Computed values

Compound, Space group, Theory, Result
CsZnBe2F8, R-3, r2SCAN, magnetisation 0.068 T
Heusler ScPt2Al, -, r2SCAN, reflectance (450 nm) 28 %; reflectance (550 nm) 50 %; reflectance (633 nm) 77 %; reflectance (650 nm) 80 %
Ba3GeI2, Fddd, r2SCAN+rVV10, bulk over shear modulus 1.78; longitudinal sound speed 2.88 km/s; transverse sound speed 1.63 km/s; mean sound speed 1.82 km/s; Debye temperature 154 K; minimum lattice thermal conductivity 0.28 W/(m K)
LaIr2GeAs, P4/nmm, HSE06, calculated band gap with spin-orbit coupling 0.00 eV